DFT results

| Formula | Space group | Method | Result |
|---|---|---|---|
| K2Cu2TiTe4 | C222 | r²SCAN+rVV10 | average K Bader charge 0.81 e; average Cu Bader charge 0.15 e; average Ti Bader charge 1.45 e; average Te Bader charge -0.84 e |
| Al₂CaGe₂ | #194 | r2SCAN | average Ca Bader charge 1.41 e; average Al Bader charge 1.78 e; average Ge Bader charge -2.49 e |
| CCl₂N₂SrYb | #8 | r2SCAN | average Sr Bader charge 1.62 e; average Yb Bader charge 1.64 e; average C Bader charge 1.72 e; average N Bader charge -1.66 e; average Cl Bader charge -0.83 e |
| La2Ni6Al | P-3m1 | r2SCAN | average La Bader charge 1.27 e; average Ni Bader charge -0.65 e; average Al Bader charge 1.38 e |